DFT results

r2SCAN run on W (Im-3m, cubic), ordered alloy with Nb substituting for 1 of 16 W atoms, charge-neutral W15Nb cell with Pm-3m symmetry finished: mean lattice constant a (of the host's cell) = 3.174 Å